Computed values

Task: estimate the DFT-PBEsol result for BaSrMg₄Bi₄ (P3̄m1) (SL with (m, n) = (1, 1)).
Answer: electron effective mass 0.04 m₀

Q: What does DFT-PBE give for K₄Cl₂IBr (P2/m) (SL with (m, n) = (1, 1))?
A: The electron effective mass is 0.41 m₀.

Task: estimate the DFT-PBE result for Cd2ZnSeSTe (Pmn21) (2 + 2 superlattice).
Answer: electron effective mass 0.07 m₀

Task: estimate the AM05 result for WMoSe₂S₂ (P6̄m2) (SL with (m, n) = (4, 4)).
Answer: electron effective mass 0.59 m₀

Q: What does DFT-PBEsol give for ScInO₃ (P3̄m1) (SL with (m, n) = (2, 2))?
A: The electron effective mass is 0.45 m₀.

Q: What does DFT-PBEsol give for MgCdSi₂P₄ (I4̄)?
A: The electron effective mass is 0.41 m₀.

Q: What does DFT-PBE give for LaYH2O4 (P-1) (2 + 2 superlattice)?
A: The electron effective mass is 0.51 m₀.

Q: What does optB88-vdW give for SrSeS (Cmme) (2 + 2 superlattice)?
A: The electron effective mass is 0.76 m₀.

Task: estimate the DFT-PBEsol result for MgLaScO₄ (P4/nmm) (SL with (m, n) = (2, 2)).
Answer: electron effective mass 0.73 m₀

Q: What does vdW-DF-cx give for Zn3Cd3S2Se2Te2 (Pc) (2 + 2 superlattice)?
A: The electron effective mass is 0.09 m₀.

Task: estimate the DFT-PBE result for BaSrTi₂O₆ (Pmma) (SL with (m, n) = (2, 2)).
Answer: electron effective mass 0.57 m₀